DFT results

Task: estimate the r2SCAN meta-GGA result for the neutral Ag vacancy (V_{Ag}) (site 2 of 2) in AgS2 (Cc, no. 9) (36-atom cell, S-rich).
Answer: formation energy 1.04 eV

Task: estimate the DFT (PBEsol) result for MgCuS2 (P3m1, no. 156).
Answer: density of states within about 0.2 eV of the Fermi level 0.623 states/eV per atom and mean Fermi velocity 2.984 10⁵ m/s